First-principles data

amorphous HfO2 with 6.7 OH per nm², reaction HfCl4 → HfCl3* + Cl* at a full inhibitor layer of benzoic acid (bound by PhCOOH + OH* → C7H5O2* + H2O; 5.0 per nm²), less one molecule per cell,, 1.19 nm² cell, gas at 10 Pa by transition-state theory on r²SCAN+rVV10 (remark: not checked against measurements; from a constrained structure, not a true saddle; one patch of a glass that a learned potential made; the product can fall back, so it assumes a further step that takes 1 s; the top may be a constrained point on the way into the layer; with estimated vibrations) → log10 of the net rate per site in s⁻¹ at 150 °C, ignoring competing reactions -5.7, log10 of the net rate per site in s⁻¹ at 250 °C, ignoring competing reactions -7.2, log10 of the net rate per site in s⁻¹ at 350 °C, ignoring competing reactions -8.2
bare copper(111), reaction [C6H6N]* + Ta(NtBu)(NMe2)3 → NMe2* + [C6H6N]Ta(NtBu)(NMe2)2 (Ta(NtBu)(NMe2)3 = (tert-butylimido)tris(dimethylamido)tantalum) at a full inhibitor layer of aniline (bound by aniline → C6H6N* + ½ H2; 5.4 per nm²), less one molecule per cell,, A = 1.48 nm², P = 10 Pa by transition-state theory on rev-vdW-DF2//r²SCAN+rVV10 (remark: not checked against measurements; a surface atom is drawn up, over an unknown barrier; no saddle was found; the products lie above the transition state; with estimated vibrations) → log10 of the net rate per site in s⁻¹ at 150 °C, ignoring competing reactions -18.6, log10 of the net rate per site in s⁻¹ at 250 °C, ignoring competing reactions -14.7, log10 of the net rate per site in s⁻¹ at 350 °C, ignoring competing reactions -12.0
bare tungsten(110), reaction [C8H17S]* + HfCp(NMe2)3 → NMe2* + [C8H17S]Hf(C5H5)(NMe2)2 (HfCp(NMe2)3 = (cyclopentadienyl)tris(dimethylamido)hafnium) at a full inhibitor layer of 1-octanethiol (bound by OctSH → C8H17S* + ½ H2; 6.1 per nm²), A = 1.48 nm², P = 10 Pa by transition-state theory on rev-vdW-DF2//r²SCAN+rVV10 (remark: not checked against measurements; an inhibitor lifts off the surface, over an unknown barrier; from a constrained structure, not a true saddle; the final products' energy is unknown; with estimated vibrations) → log10 of the net rate per site in s⁻¹ at 150 °C, ignoring competing reactions -129.0, log10 of the net rate per site in s⁻¹ at 250 °C, ignoring competing reactions -105.7, log10 of the net rate per site in s⁻¹ at 350 °C, ignoring competing reactions -89.9
OH-terminated amorphous SiO2 (4.1 OH nm⁻²), reaction O-H* + Ru(EtCp)2 → O-Ru(EtCp)* + EtCpH (Ru(EtCp)2 = bis(ethylcyclopentadienyl)ruthenium) at a full inhibitor layer of 2,2,6,6-tetramethyl-3,5-heptanedione (enol) (bound by Hthd + OH* → C11H19O2* + H2O; 1.4 per nm²), A = 1.45 nm², P = 10 Pa by transition-state theory on HSE06-D3(BJ)//r²SCAN+rVV10 (remark: not checked against measurements; one patch of a glass that a learned potential made; the reference layer relaxed to a lower form; the slab has a lower form; with estimated vibrations) → log10 of the net rate per site in s⁻¹ at 150 °C, ignoring competing reactions -35.3, log10 of the net rate per site in s⁻¹ at 250 °C, ignoring competing reactions -29.1
clean (100) surface of TiN, reaction [C2H5O]* + Mo(cht)(CO)3 → [C2H5O]Mo(cht)(CO)2* + CO (Mo(cht)(CO)3 = tricarbonyl(cycloheptatriene)molybdenum) at a full inhibitor layer of ethanol (bound by EtOH → C2H5O* + ½ H2; 6.7 per nm²), A = 1.78 nm², P = 10 Pa by transition-state theory on rev-vdW-DF2//r²SCAN+rVV10 (remark: not checked against measurements; from a constrained structure, not a true saddle; its electronic state is in doubt; the final products' energy is unknown; with estimated vibrations) → log10 of the net rate per site in s⁻¹ at 150 °C, ignoring competing reactions -58.3, log10 of the net rate per site in s⁻¹ at 250 °C, ignoring competing reactions -47.8, log10 of the net rate per site in s⁻¹ at 350 °C, ignoring competing reactions -40.6
bare ruthenium(0001), reaction [C8H20NSi]* + Ru(EtCp)2 → EtCp* + [C8H20NSi]Ru(EtCp)* (Ru(EtCp)2 = bis(ethylcyclopentadienyl)ruthenium) at a full inhibitor layer of (tert-butyl)(dimethylamino)dimethylsilane (bound by SiMe2(tBu)(NMe2) → SiC8H20N* + ½ H2; 1.9 per nm²), A = 1.57 nm², P = 10 Pa by transition-state theory on rev-vdW-DF2//r²SCAN+rVV10 (remark: not checked against measurements; from a constrained structure, not a true saddle; the final products' energy is unknown; with estimated vibrations) → log10 of the net rate per site in s⁻¹ at 150 °C, ignoring competing reactions -62.7, log10 of the net rate per site in s⁻¹ at 250 °C, ignoring competing reactions -51.0, log10 of the net rate per site in s⁻¹ at 350 °C, ignoring competing reactions -43.0